{"formula": "CrTa₂S₆", "sg": "C2/m, no. 12", "xc": "r2SCAN", "cell volume per atom [Å³/atom]": 20.9}